Calculated properties

r2SCAN predicts that NbReSi (P-62m) (r2SCAN lattice parameters and atomic positions) has a specific Sharvin conductance, (0001) plane of 0.552 ×10¹⁵ S/m², a specific Sharvin conductance, (10-10) plane of 0.313 ×10¹⁵ S/m², a specific Sharvin conductance, (11-20) plane of 0.313 ×10¹⁵ S/m² and a specific Sharvin conductance, (10-11) plane of 0.509 ×10¹⁵ S/m².
transition-state theory on r²SCAN+rVV10 gives one Mo adatom on Mo(110) with substitutional Si at x = 0.25 in the first atomic layer (remark: not checked against measurements; the added element's arrangement is assumed; the prefactor is assumed, and may be tenfold off) a per-path rate constant for adatom exchange with a surface atom at 25 °C of 0.015 s⁻¹, a per-path rate constant for adatom exchange with a surface atom at 100 °C of 12 s⁻¹, a per-path rate constant for adatom exchange with a surface atom at 250 °C of 23000 s⁻¹ and a per-path rate constant for adatom exchange with a surface atom at 400 °C of 1.6e+06 s⁻¹.
transition-state theory on HSE06-D3(BJ)//r²SCAN+rVV10 predicts that H2O adsorbed on a full inhibitor layer of hexamethyldisilazane (bound by SiMe3(NHSiMe3) + H* → SiC3H9* + SiC3H11N; 2.5 per nm²) on a-HfO2 with an OH site density of 6.7 sites/nm² (1.19 nm² supercell) (remark: r2SCAN+rVV10 missed its lab check on layers' densities and losses; one patch of a glass that a learned potential made) has an activation energy of non-dissociative desorption at 250 °C (Arrhenius) of 0.78 eV, a base-10 logarithm of the rate constant for desorption of the intact molecule in s⁻¹ at 150 °C of 7.3, a base-10 logarithm of the rate constant for desorption of the intact molecule in s⁻¹ at 250 °C of 9.1, a base-10 logarithm of the rate constant for desorption of the intact molecule in s⁻¹ at 350 °C of 10.2 and a base-10 logarithm of the rate constant for desorption of the intact molecule in s⁻¹ at 450 °C of 11.1.
r²SCAN+rVV10 gives one CO molecule in Si36O75H6 model of amorphous SiO2 with a 1:6 OH-to-Si ratio (permeation bottleneck of one glass cell, within a ring comprising 7 silicon and 7 oxygen atoms, nearest atom of the undisturbed matrix 2.08 Å from the centre, shortest contact 2.45 Å, O to O) (remark: not checked against measurements; the glass is a bond-switching model) a permeation activation energy EP (maximum along the most favorable pathway through the glass, measured from the free gas) of 0.98 eV, an activation energy for diffusion, from the most stable site to the top of the easiest path through the glass of 1.26 eV and a change in the permeation barrier due to zero-point motion of 0.06 eV.